Calculated properties

Cu2MnBr4 (I-42m) | r2SCAN+U+rVV10 (remark: the magnetic order is undecided) | magnetization M 0.00 μ_B/atom
WS2 (P63/mmc) | HSE06+D3 | magnetization M 0.00 μ_B/atom
filled β-cristobalite-type CsTaN2 (Fd-3m, no. 227) | r2SCAN+rVV10 | magnetization M 0.00 μ_B/atom
Ag4NiO2F (R-3m, no. 166) | r2SCAN (remark: the magnetic order is undecided) | magnetization M 0.00 μ_B/atom
intermetallic NdPdCd2 (Cmcm, no. 63) | PBE (remark: 4f moments left out) | magnetization M 0.00 μ_B/atom
Li5Mn2SbP2 (I4/mmm, no. 139) | r2SCAN+rVV10 | magnetization M 0.00 μ_B/atom
Cs2PoF6 (C2/m) | HSE06 | magnetization M 0.00 μ_B/atom
LuTeF7 (P4212) | r2SCAN+D4 | magnetization M 0.00 μ_B/atom
potassium vanadium molybdenum oxide KVMoO6 (Cm, no. 8) | r2SCAN+rVV10 | magnetization M 0.00 μ_B/atom
Cs2PtAu2(CN)6 (C2/m, no. 12) | r2SCAN | magnetization M 0.00 μ_B/atom
Sc3NiGa3Si2 (P-62m) | r2SCAN | magnetization M 0.00 μ_B/atom
iron boride Fe3B2 (P4/mbm, no. 127) | r2SCAN | magnetization M 1.44 μ_B/atom
sodium magnesium manganese chloride Na2MgMn3Cl11 (Cm, no. 8) | r2SCAN+U (remark: the magnetic order is undecided) | magnetization M 0.82 μ_B/atom
epsilon carbide (Fe3C) | r2SCAN | magnetization M 1.75 μ_B/atom; vs lab value: Fe3C (cementite, Pnma): saturation moment per atom = 1.2 μB (291 K, average per Fe atom at 18 C)
intermetallic CePd6Bi (I4mm, no. 107) | r2SCAN | magnetization M 0.00 μ_B/atom
sodium iron palladium fluoride NaFePdF6 (R3, no. 146) | r2SCAN+rVV10 | magnetization M 0.33 μ_B/atom
BaBeB2O5 (P21) | r2SCAN | magnetization M 0.00 μ_B/atom
SrEu(CO3)2 (R-3, no. 148) | r2SCAN+rVV10 (remark: the magnetic order is undecided) | magnetization M 0.70 μ_B/atom
GdNb4Ge (Cmcm) | r2SCAN | magnetization M 1.29 μ_B/atom
NaCo4Se4 (Pmm2) | r2SCAN | magnetization M 0.00 μ_B/atom
Na6O(SeO4)2 (Fm-3m) | r2SCAN | magnetization M 0.00 μ_B/atom
Ca3MnN3H (P63/m, no. 176) | r2SCAN | magnetization M 0.00 μ_B/atom
hafnium tantalum silicide Hf3Ta2Si3 (P63/mcm, no. 193) | PBE | magnetization M 0.00 μ_B/atom
cesium thallium niobium telluride Cs2TlNbTe4 (I-42m, no. 121) | r2SCAN+rVV10 | magnetization M 0.00 μ_B/atom
Ti9Rh7 (Pm-3m) | PBE | magnetization M 0.00 μ_B/atom
Sn2(PO4)Cl (Ama2, no. 40) | r2SCAN+rVV10 | magnetization M 0.00 μ_B/atom
AsBr3Cl2 (P63/mmc, no. 194) | r2SCAN+D4 | magnetization M 0.00 μ_B/atom
NaReOCl4 (P1) | r2SCAN+rVV10 | magnetization M 0.00 μ_B/atom
LiSnF3 (R-3) | HSE06+D3 | magnetization M 0.00 μ_B/atom
rubidium palladium chromium fluoride RbPdCrF6 (Pmmm, no. 47) | r2SCAN+U | magnetization M 0.00 μ_B/atom
barium rhodium phosphide BaRh2P2 (I4/mmm, no. 139) | r2SCAN | magnetization M 0.00 μ_B/atom
cesium nickel palladium arsenide CsNiPd4As3 (Cmcm, no. 63) | r2SCAN | magnetization M 0.00 μ_B/atom